Calculated properties

## Sn2Si3CGe4 (Imm2), (001) biaxial strain, ε∥ = +2%, ε⊥ = 0
r2SCAN meta-GGA results
density of states within about 0.2 eV of the Fermi level: 0.097 states/eV per atom
energy relative to the unstrained cell: 9.360 meV/atom
mean in-plane stress, positive in tension: 3.473 GPa

## La2In (P63/mmc)
LAK results
density of states within about 0.2 eV of the Fermi level: 1.221 states/eV per atom

## Ba2FeNbO6 (P4/mmm), [100] axis strained uniaxially by +3%
DFT (PBE) results
remark: not the ground state
density of states within about 0.2 eV of the Fermi level: 0.245 states/eV per atom
spin polarisation near the Fermi level: -37.89 %
largest spin moment on one atom: 3.470 μB

## B20 NiSi (P213)
r2SCAN+rVV10 results
density of states within about 0.2 eV of the Fermi level: 0.308 states/eV per atom